{"compound": "Zn₃CaAs₃", "space_group": "No. 194", "method": "r2SCAN", "magnetic moment [Bohr magnetons per atom]": 0.00}